Relaxed structures from a DFT study of Se on P's site at the In core of the 90° Shockley partial in InP (F-43m)

They can include metastable forms and reference structures, such as a clean host or a free molecule. Learned potentials proposed many of the starting structures, and made any amorphous part.

The defect in the dipole's cell (In288P287Se, charge +3), relaxed in r2SCAN:
576
Lattice="20.4103 -20.5032 0.021 22.9027 20.5032 -0.0398 0 0 16.707" pbc="T T T"
P 11.421 -10.679 0.017
In 28.281 -9.813 0.002
P 21.138 -7.259 0.006
P 28.306 -7.264 0.007
In 8.959 -6.427 0.011
In 16.338 -6.403 0.004
In 23.548 -6.395 0.004
In 30.705 -6.425 0.025
P 8.877 -3.853 0.02
P 30.783 -3.862 0.01
P 37.695 -3.928 -0.004
P 16.483 -3.845 0.007
P 23.695 -3.836 0.001
In 18.934 -2.987 0.009
In 26.102 -2.958 -0.006
P 3.486 -0.471 0.008
P 19.332 -0.449 0.026
In 21.75 0.441 -0.006
P 36.88 2.933 -0.011
P 22.065 2.987 -0.002
In 17.389 3.905 -0.002
In 24.487 3.861 -0.009
P 17.44 6.444 0.009
P 24.596 6.416 -0.005
P 31.884 6.353 0.036
In 34.308 7.238 -0.012
In 19.836 7.282 -0.003
In 27.018 7.254 -0.001
P 12.651 9.805 -0.012
P 19.84 9.831 0.004
P 27.051 9.817 -0.009
In 15.048 10.638 0.033
In 22.236 10.686 -0.011
In 29.471 10.659 0.003
P 22.179 13.245 -0.019
P 29.44 13.229 -0.022
In 17.394 14.028 -0.005
In 24.58 14.087 -0.027
In 8.259 0.482 0.051
In 31.867 3.773 0.11
P 15.008 13.182 0.089
In 14.584 0.594 0.203
In 33.187 -3.085 0.289
P 33.937 -0.615 0.899
In 12.055 0.651 1.397
P 36.01 -0.631 1.738
In 12.673 -6.299 2.046
P 12.739 -3.697 1.967
P 30.05 -0.498 2.006
In 25.383 0.445 1.995
In 40.844 0.448 2.034
P 11.447 3.071 1.974
In 6.751 3.915 2.002
In 13.816 3.98 2.04
In 9.077 7.286 2.042
In 23.223 17.504 2.041
P 22.849 20.054 2.042
P 17.625 -17.508 2.083
In 20.026 -16.641 2.089
P 19.911 -14.091 2.089
P 27.092 -14.058 2.07
In 15.027 -13.27 2.094
In 22.308 -13.225 2.09
P 15.038 -10.689 2.093
P 22.286 -10.675 2.089
P 29.454 -10.683 2.087
In 31.863 -9.889 2.09
In 10.219 -9.794 2.111
In 17.464 -9.827 2.095
In 24.684 -9.814 2.088
P 31.846 -7.356 2.095
P 17.519 -7.259 2.104
P 24.723 -7.263 2.088
P 10.241 -7.2 2.099
In 19.947 -6.405 2.097
In 27.122 -6.417 2.089
P 5.199 -3.855 2.095
P 27.228 -3.862 2.079
P 20.099 -3.845 2.105
In 36.515 -3.143 2.1
In 7.625 -3.032 2.129
In 22.526 -2.968 2.086
In 29.624 -3.038 2.095
In 15.282 -2.949 2.074
P 7.112 -0.479 2.083
P 22.937 -0.428 2.067
In 18.239 0.433 2.14
In 4.656 0.452 2.059
P 4.394 2.995 2.059
P 18.493 2.983 2.094
P 25.705 2.991 2.066
In 35.543 3.714 2.076
In 28.162 3.818 2.073
In 20.897 3.853 2.09
P 35.509 6.312 2.065
P 20.999 6.407 2.089
P 28.241 6.386 2.081
P 13.846 6.499 2.082
In 30.676 7.224 2.129
In 16.259 7.28 2.097
In 23.402 7.272 2.085
P 16.248 9.818 2.117
P 23.431 9.831 2.081
P 30.706 9.81 2.092
In 18.641 10.667 2.094
In 25.841 10.676 2.078
P 18.587 13.217 2.093
P 25.8 13.241 2.066
In 20.971 14.083 2.074
In 28.213 14.079 2.069
P 20.84 16.64 2.052
In 34.227 -6.535 2.224
P 15.838 -0.446 2.17
P 33.035 2.881 2.248
P 34.167 -3.998 2.411
In 32.353 0.413 2.649
P 12.048 -0.345 3.913
P 39.567 -0.44 4.05
In 28.828 0.426 4.038
In 37.082 0.426 3.986
In 11.598 -2.887 4.118
P 26.442 -0.439 4.132
In 1.134 0.438 4.148
P 14.898 2.991 4.13
P 36.851 2.968 4.145
P 7.935 3.144 4.139
In 39.286 3.839 4.124
In 10.364 3.922 4.088
P 10.266 6.454 4.134
P 24.439 16.642 4.134
In 19.639 17.524 4.128
P 21.234 -17.517 4.172
In 23.617 -16.641 4.176
P 16.276 -14.105 4.176
P 23.506 -14.096 4.175
In 18.692 -13.244 4.175
In 25.893 -13.233 4.168
P 11.424 -10.692 4.192
P 18.678 -10.686 4.177
P 25.857 -10.691 4.174
In 28.254 -9.862 4.173
In 13.835 -9.779 4.171
In 21.088 -9.825 4.177
P 21.142 -7.27 4.178
P 28.251 -7.326 4.178
P 13.865 -7.187 4.154
In 30.663 -6.587 4.189
In 16.318 -6.374 4.189
In 23.547 -6.401 4.174
In 9.023 -6.305 4.186
P 30.642 -4.067 4.167
P 37.706 -3.904 4.202
P 16.432 -3.808 4.201
P 23.688 -3.847 4.171
P 9.054 -3.685 4.177
In 3.934 -3.01 4.176
In 18.905 -2.97 4.187
In 26.094 -2.985 4.164
P 3.557 -0.456 4.16
P 19.339 -0.435 4.248
In 14.601 0.435 4.201
In 21.78 0.437 4.182
In 7.832 0.668 4.167
P 29.356 2.944 4.183
P 22.08 2.986 4.171
In 17.313 3.839 4.172
In 24.502 3.853 4.157
P 31.879 6.345 4.24
P 17.404 6.394 4.186
P 24.612 6.415 4.166
In 34.309 7.222 4.16
In 12.661 7.304 4.171
In 19.806 7.251 4.176
In 27.032 7.268 4.165
P 12.641 9.835 4.178
P 19.828 9.806 4.178
P 27.075 9.839 4.162
In 15.054 10.621 4.214
In 22.224 10.672 4.17
In 29.496 10.703 4.172
P 22.174 13.232 4.161
P 29.499 13.291 4.152
In 17.395 14.045 4.188
In 24.574 14.081 4.153
In 31.849 3.765 4.331
P 15.027 13.157 4.266
In 32.927 -3.123 4.49
P 32.251 -0.635 5.127
P 30.173 -0.632 5.949
P 36.123 -0.503 6.131
In 40.817 0.436 6.137
In 11.38 0.643 6.11
In 29.584 -3.124 6.24
In 7.641 -3.008 6.24
In 25.354 0.459 6.248
P 4.405 2.988 6.237
P 11.46 3.131 6.241
In 28.128 3.849 6.244
In 9.078 7.292 6.228
In 25.846 10.674 6.25
P 25.806 13.24 6.238
In 20.974 14.093 6.246
In 28.218 14.087 6.236
P 20.838 16.652 6.22
In 23.221 17.517 6.219
P 22.856 20.068 6.18
P 17.605 -17.516 6.254
In 20.015 -16.654 6.257
P 19.902 -14.1 6.265
P 27.093 -14.049 6.264
In 15.07 -13.226 6.264
In 22.303 -13.238 6.264
P 15.054 -10.658 6.254
P 22.278 -10.686 6.267
P 29.457 -10.675 6.262
In 31.86 -9.864 6.293
In 10.218 -9.794 6.279
In 17.48 -9.817 6.264
In 24.674 -9.821 6.259
P 17.533 -7.257 6.261
P 24.709 -7.272 6.265
P 31.847 -7.33 6.302
P 10.234 -7.2 6.275
In 19.958 -6.404 6.265
In 27.11 -6.445 6.267
In 12.672 -6.323 6.262
P 27.191 -3.894 6.264
P 5.214 -3.847 6.253
P 20.108 -3.849 6.261
P 12.739 -3.723 6.266
In 22.533 -2.977 6.261
In 36.508 -3.049 6.273
In 15.252 -2.917 6.306
P 7.139 -0.452 6.28
P 22.943 -0.438 6.265
In 4.679 0.441 6.256
In 18.088 0.441 6.307
P 18.474 2.98 6.263
P 25.687 3.002 6.255
In 20.89 3.843 6.253
In 35.638 3.839 6.275
In 6.755 3.924 6.276
In 13.894 3.927 6.253
P 20.998 6.402 6.261
P 28.231 6.409 6.261
P 35.558 6.399 6.25
P 13.845 6.459 6.252
In 16.253 7.271 6.278
In 23.405 7.265 6.252
In 30.662 7.251 6.305
P 16.247 9.811 6.302
P 23.435 9.826 6.255
P 30.701 9.828 6.267
In 18.643 10.656 6.267
P 18.596 13.205 6.266
In 34.24 -6.524 6.369
P 15.594 -0.365 6.404
P 33.22 2.937 6.429
P 34.192 -3.983 6.486
In 33.843 0.462 6.82
P 10.556 -0.498 8.185
In 29.126 0.434 8.191
In 37.361 0.403 8.162
P 21.229 -17.519 8.341
In 23.613 -16.643 8.344
P 23.515 -14.091 8.346
In 25.89 -13.184 8.342
P 25.877 -10.644 8.347
In 28.28 -9.808 8.347
P 13.896 -7.234 8.328
P 16.486 -3.842 8.345
In 3.967 -2.993 8.35
In 11.303 -2.996 8.287
In 26.102 -2.958 8.345
P 39.75 -0.455 8.268
P 19.339 -0.447 8.339
P 26.637 -0.431 8.262
In 1.135 0.435 8.318
In 21.755 0.443 8.328
P 36.881 2.934 8.341
P 7.949 3.032 8.331
P 22.068 2.989 8.345
P 29.39 2.974 8.311
In 24.489 3.863 8.341
In 39.29 3.854 8.316
P 24.598 6.418 8.348
P 10.265 6.485 8.321
In 34.307 7.238 8.343
In 12.674 7.283 8.348
P 12.655 9.814 8.347
P 27.053 9.821 8.345
In 22.242 10.694 8.343
P 29.441 13.236 8.333
P 22.188 13.253 8.335
In 17.396 14.031 8.349
In 24.59 14.099 8.327
P 24.464 16.661 8.305
In 19.641 17.493 8.316
P 16.28 -14.091 8.356
In 18.697 -13.234 8.355
P 11.421 -10.679 8.372
P 18.676 -10.675 8.357
In 13.844 -9.81 8.35
In 21.088 -9.816 8.354
P 21.139 -7.259 8.359
P 28.306 -7.259 8.356
In 8.953 -6.406 8.365
In 16.338 -6.401 8.35
In 23.549 -6.395 8.356
In 30.705 -6.424 8.379
P 30.783 -3.86 8.364
P 37.697 -3.926 8.35
P 8.865 -3.837 8.362
P 23.695 -3.836 8.353
In 18.936 -2.984 8.353
P 3.591 -0.44 8.368
In 8.206 0.495 8.402
P 15.016 3.117 8.362
In 17.399 3.915 8.364
In 10.303 3.963 8.359
P 31.884 6.353 8.389
P 17.447 6.453 8.366
In 19.843 7.289 8.354
In 27.019 7.257 8.352
P 19.846 9.838 8.358
In 15.052 10.643 8.392
In 29.471 10.666 8.357
P 15.01 13.186 8.444
In 31.866 3.773 8.464
In 33.187 -3.085 8.642
In 14.564 0.609 8.575
P 33.935 -0.614 9.253
In 12.095 0.609 9.901
P 36.009 -0.629 10.089
P 12.773 -3.743 10.306
In 25.381 0.445 10.345
P 17.629 -17.506 10.432
In 20.032 -16.641 10.431
P 19.915 -14.091 10.438
P 27.085 -14.032 10.418
In 15.029 -13.27 10.447
In 22.313 -13.226 10.432
P 15.039 -10.689 10.445
P 22.287 -10.675 10.438
P 29.451 -10.655 10.437
In 31.865 -9.88 10.449
In 17.464 -9.825 10.446
In 24.685 -9.812 10.441
P 24.722 -7.262 10.442
P 31.848 -7.348 10.45
P 10.241 -7.197 10.446
In 19.946 -6.402 10.448
In 27.121 -6.415 10.44
In 12.684 -6.329 10.393
P 27.227 -3.86 10.432
P 5.226 -3.828 10.447
In 22.526 -2.966 10.437
In 29.623 -3.037 10.448
In 15.303 -2.938 10.419
P 30.047 -0.497 10.36
P 22.934 -0.426 10.411
In 40.856 0.451 10.372
P 4.391 2.997 10.411
P 11.439 3.047 10.406
P 18.515 2.987 10.448
P 25.706 2.991 10.417
In 35.543 3.715 10.428
In 28.163 3.819 10.425
In 6.737 3.94 10.39
In 20.911 3.859 10.442
In 13.805 3.967 10.423
P 35.51 6.312 10.418
P 21.008 6.414 10.443
P 28.242 6.387 10.433
P 13.851 6.491 10.449
In 9.063 7.319 10.399
In 23.41 7.279 10.439
P 23.438 9.839 10.435
P 30.706 9.811 10.444
In 18.644 10.669 10.448
In 25.848 10.688 10.432
P 18.59 13.219 10.447
P 25.813 13.254 10.42
In 20.975 14.086 10.426
In 28.226 14.104 10.424
P 20.845 16.643 10.405
In 23.228 17.508 10.391
P 22.864 20.058 10.358
In 10.217 -9.79 10.465
P 17.519 -7.256 10.453
P 20.098 -3.841 10.454
In 36.516 -3.14 10.453
In 7.64 -2.941 10.47
P 15.906 -0.444 10.482
In 18.286 0.434 10.467
In 4.777 0.463 10.454
In 30.676 7.226 10.482
In 16.261 7.279 10.455
P 16.251 9.819 10.473
In 34.229 -6.53 10.579
P 7.226 -0.391 10.562
P 33.035 2.881 10.601
P 34.168 -3.995 10.765
In 32.351 0.414 11.003
P 12.351 -0.438 12.252
In 37.084 0.427 12.334
P 39.571 -0.437 12.389
In 28.824 0.426 12.393
P 21.222 -17.515 12.523
In 23.6 -16.626 12.509
P 16.277 -14.103 12.529
P 23.503 -14.084 12.524
In 18.694 -13.242 12.525
In 25.894 -13.228 12.524
P 11.425 -10.692 12.544
P 18.678 -10.683 12.529
P 25.855 -10.686 12.53
In 13.838 -9.783 12.527
In 21.09 -9.824 12.528
In 28.248 -9.85 12.528
P 21.14 -7.267 12.531
P 28.249 -7.316 12.532
P 13.868 -7.195 12.513
In 30.663 -6.583 12.544
In 16.319 -6.373 12.54
In 23.546 -6.4 12.529
In 9.035 -6.285 12.532
P 30.641 -4.063 12.521
P 23.685 -3.845 12.525
P 9.083 -3.654 12.514
In 3.936 -3.006 12.517
In 18.909 -2.967 12.539
In 26.091 -2.984 12.519
In 11.667 -2.906 12.456
P 3.533 -0.455 12.479
P 26.435 -0.438 12.487
In 1.113 0.44 12.475
In 21.792 0.439 12.535
P 29.355 2.944 12.537
P 14.936 2.977 12.485
P 22.089 2.988 12.525
P 36.853 2.969 12.496
P 7.879 3.114 12.475
In 17.329 3.843 12.526
In 39.288 3.841 12.474
In 24.509 3.855 12.511
In 10.267 3.98 12.483
P 17.414 6.397 12.54
P 24.616 6.418 12.519
P 10.261 6.506 12.481
In 34.31 7.222 12.513
In 12.664 7.309 12.533
In 19.813 7.255 12.53
In 27.036 7.272 12.518
P 12.646 9.841 12.533
P 19.831 9.809 12.532
P 27.08 9.844 12.515
In 22.226 10.675 12.523
In 29.501 10.71 12.524
P 22.176 13.234 12.514
P 29.51 13.3 12.504
In 17.397 14.047 12.541
In 24.575 14.084 12.503
P 24.441 16.645 12.488
In 19.639 17.526 12.48
P 37.707 -3.902 12.554
P 16.437 -3.806 12.553
P 19.356 -0.434 12.596
In 14.749 0.412 12.571
In 8.465 0.62 12.589
P 31.88 6.344 12.593
In 15.057 10.625 12.569
P 15.029 13.161 12.62
In 31.849 3.764 12.685
In 32.927 -3.12 12.844
P 32.25 -0.633 13.482
In 10.877 0.602 14.016
P 30.171 -0.63 14.303
P 36.128 -0.501 14.483
In 40.803 0.435 14.483
P 11.434 3.047 14.531
P 22.838 20.067 14.516
P 17.599 -17.516 14.608
In 20.008 -16.651 14.61
P 19.9 -14.098 14.618
P 27.085 -14.057 14.623
In 15.071 -13.224 14.619
In 22.301 -13.234 14.616
P 15.054 -10.656 14.614
P 22.277 -10.682 14.621
P 29.451 -10.66 14.617
In 31.858 -9.861 14.645
In 10.219 -9.794 14.629
In 17.48 -9.815 14.618
In 24.676 -9.821 14.618
P 17.531 -7.254 14.616
P 24.708 -7.272 14.621
P 10.237 -7.199 14.622
In 19.956 -6.402 14.62
In 27.11 -6.444 14.626
In 12.677 -6.324 14.622
P 5.202 -3.86 14.601
P 27.19 -3.893 14.62
P 20.104 -3.846 14.619
P 12.751 -3.731 14.635
In 7.65 -3.126 14.594
In 29.583 -3.123 14.595
In 22.531 -2.974 14.617
In 36.509 -3.048 14.626
Se 6.945 -0.467 14.631
P 22.936 -0.435 14.629
In 4.455 0.513 14.609
In 25.349 0.459 14.606
P 4.368 3.042 14.598
P 18.49 2.979 14.616
P 25.686 3.001 14.612
In 20.9 3.844 14.608
In 28.128 3.849 14.599
In 35.64 3.839 14.628
In 6.752 3.909 14.578
In 13.835 3.869 14.579
P 13.839 6.418 14.598
P 21.002 6.402 14.615
P 28.231 6.409 14.615
P 35.56 6.399 14.603
In 9.063 7.309 14.574
In 16.238 7.255 14.628
In 23.407 7.264 14.606
P 23.434 9.825 14.608
P 30.702 9.828 14.619
In 18.638 10.649 14.62
In 25.845 10.669 14.603
P 18.593 13.199 14.619
P 25.8 13.235 14.591
In 20.97 14.089 14.598
In 28.213 14.069 14.585
P 20.833 16.649 14.573
In 23.215 17.516 14.569
P 31.847 -7.327 14.655
In 34.239 -6.522 14.722
In 15.263 -2.925 14.664
In 18.137 0.437 14.674
In 30.663 7.251 14.658
P 16.243 9.799 14.654
P 34.193 -3.981 14.839
P 15.67 -0.388 14.787
P 33.221 2.938 14.782
In 33.846 0.462 15.173
P 10.562 -0.461 16.358
In 29.126 0.434 16.546
In 37.362 0.402 16.517
In 11.294 -2.941 16.624
P 39.753 -0.454 16.625
P 26.636 -0.431 16.618
In 10.299 3.948 16.607
P 21.213 -17.516 16.701
In 23.589 -16.622 16.714
P 16.28 -14.092 16.712
P 23.507 -14.077 16.709
In 18.696 -13.234 16.71
In 25.893 -13.194 16.699
P 18.676 -10.675 16.711
P 25.878 -10.652 16.707
In 13.842 -9.804 16.71
In 21.087 -9.817 16.71
P 13.892 -7.225 16.696
In 3.954 -3.016 16.699
In 1.052 0.433 16.684
P 7.941 3.005 16.65
P 29.391 2.974 16.665
P 15.005 3.103 16.693
In 39.288 3.854 16.673
P 10.257 6.473 16.653
In 12.667 7.272 16.678
P 24.449 16.649 16.656
In 19.638 17.492 16.67
